Computed values

Formula & Space group & Functional & Conduction-band effective mass [m_e] & experiment \\
\hline
La$_{5}$TlS$_{8}$ & I$\bar{4}$, tetragonal & DFT (r2SCAN) & 1.20 & - \\
C$_{6}$H$_{11}$NO$_{4}$ & C2, monoclinic & r²SCAN+rVV10 & 3.70 & - \\
CdSe & R3m & r²SCAN+rVV10 & 0.10 & CdSe (P63mc): electron mass = 0.13 m_e (at Γ) \\
C$_{12}$H$_{6}$MnN$_{2}$O$_{4}$ & C2/c, monoclinic & r²SCAN+rVV10 & 5.30 & - \\
C16H14BN6Tl & P21 & r²SCAN+rVV10 & 3.50 & - \\
TlCaMnCl5 & C2/c & r²SCAN+U+rVV10 & 1.60 & - \\
goethite (iron(III) oxyhydroxide) & - & r²SCAN+U & 4.00 & - \\
IrBr2Cl6 & C2/c & r²SCAN+rVV10 & 38.00 & - \\
Cs3La3US8 & R-3m & r²SCAN+rVV10 & 3.10 & - \\
PaCe$_{3}$Li$_{3}$Se$_{8}$ & R$\bar{3}$m, rhombohedral & r²SCAN+rVV10 & 1.60 & - \\
Lu2NiTiO6 & R-3 & r²SCAN+U & 5.20 & - \\
VNbLi$_{2}$S$_{4}$ & P$\bar{6}$m2, hexagonal & DFT (r2SCAN) & 3.10 & - \\
IrY$_{3}$O$_{7}$ & P2$_{1}$/m, monoclinic & DFT (r2SCAN) & 4.50 & - \\
Ag$_{5}$LaCl$_{8}$ & I$\bar{4}$, tetragonal & DFT (r2SCAN) & 0.36 & - \\
Cd$_{3}$CaCl$_{8}$ & R$\bar{3}$m, rhombohedral & r²SCAN+rVV10 & 0.41 & - \\
Ru$_{2}$Tl$_{4}$OCl$_{10}$ & I4/mmm, tetragonal & r²SCAN+rVV10 & 17.00 & - \\
PuSr$_{3}$Na$_{2}$O$_{6}$ & C2/m, monoclinic & DFT (r2SCAN) & 17.00 & - \\
V$_{2}$Mg$_{2}$CuO$_{8}$ & P2$_{1}$/c, monoclinic & DFT (r2SCAN) & 4.80 & - \\
C$_{3}$H$_{6}$O$_{2}$ & P2$_{1}$/c, monoclinic & r²SCAN+rVV10 & 2.50 & - \\
PaAgTlTe$_{3}$ & Cmcm, orthorhombic & r²SCAN+rVV10 & 4.00 & - \\
TiFeLaBaO$_{6}$ & F$\bar{4}$3m, cubic & r²SCAN+U & 2.50 & - \\
Ag$_{5}$F$_{7}$ & P$\bar{1}$, triclinic & DFT (r2SCAN) & 3.00 & - \\
C2H8Ag2ClN5O3S2 & P-1 & r²SCAN+rVV10 & 16.00 & - \\
Th$_{2}$MnN$_{4}$ & I4/mmm, tetragonal & DFT (r2SCAN) & 0.37 & - \\
ErDy$_{3}$Tl$_{4}$S$_{8}$ & R$\bar{3}$m, rhombohedral & r²SCAN+rVV10 & 0.98 & - \\
RaBi2F12 & P1 & DFT (r2SCAN) & 1.50 & - \\
RaLiP & Pnma, orthorhombic & r²SCAN+rVV10 & 0.50 & - \\
(NH$_{4}$)$_{2}$Ni(H$_{2}$P$_{2}$O$_{7}$)$_{2}$·2H$_{2}$O & P$\bar{1}$, triclinic & r²SCAN+U+rVV10 & 43.00 & - \\
MnGe2F6 & C2/c & r²SCAN+U & 1.40 & - \\
MoLaN$_{3}$ & Ama2, orthorhombic & DFT (r2SCAN) & 0.51 & - \\
MnCa$_{2}$NaCl$_{8}$ & P2/m, monoclinic & r²SCAN+U+rVV10 & 26.00 & - \\
Ba$_{7}$GeB$_{6}$O$_{18}$ & R$\bar{3}$, rhombohedral & DFT (r2SCAN) & 0.65 & - \\